Calculated properties

An O atom (bonded to 1 In and 3 Zn; 3.85 Å from the defect) at interstitial H (charge -1; as a hydroxyl; nearest metals Zn at 2.4 Å, Ga at 2.4 Å, Zn at 2.5 Å, In at 2.7 Å and In at 2.8 Å) in InGaZnO4 with an amorphous structure was studied in HSE06 on r2SCAN geometries (remark: such values missed their lab check; a learned potential made the glass; metals trap two of the electrons, and in HSE06 such forms are almost never as stable as charge +1), where its ¹⁷O quadrupolar coupling constant C_Q equals -1.53 MHz.